## GeMg₆O₈ (Fm3̄m)
BLYP+D3 results
orientationally averaged effective hole mass (harmonic average): 1.143 mₑ

## purple gold (Al₂Au), (111) biaxial strain, ε = -0.5%
r²SCAN results
theoretical bandgap energy: 0.00 eV
measured: unstrained Al2Au (Fm-3m): band gap = 0 eV (a metal, no gap)

## O₆SeSr₃ (R3̄)
PET-OMat-S+D3(BJ) (machine-learned potential) results
isotropic shear modulus μ (Hill approximation): 36.22 GPa
modulus of elasticity (Hill average): 97.77 GPa
elastic stiffness c11: 180.7 GPa
elastic stiffness c12: 81.74 GPa
elastic stiffness c13: 68.52 GPa
elastic stiffness c33: 178.5 GPa

## ClHHg (P1)
PET-OMAD-S+D3(BJ) (machine-learned potential) results
isotropic shear modulus μ (Hill approximation): 6.08 GPa
modulus of elasticity (Hill average): 15.35 GPa
isotropic Poisson ratio (VRH): 0.262
polycrystalline longitudinal elastic wave velocity v_l: 1.720 km/s
polycrystalline transverse sound velocity: 0.977 km/s
Debye temperature Θ_D from the average sound velocity: 118.0 K